1. single Ru adatom on Ru(0001), with a full layer of H in fcc hollows: r2SCAN+rVV10 (remark: it has partly or wholly broken a bond of the surface; functionals disagree on its spin) d_min(adatom–H) at the saddle point of the lowest-energy hopping path 1.59 Å, height above the topmost atom of the clean surface at the saddle point of the lowest-barrier hop 1.05 Å, net Bader charge at the saddle point of the lowest-energy hopping path 0.29 e, adatom spin moment magnitude (Hirshfeld) at the lowest-barrier hopping saddle point 1.95 μB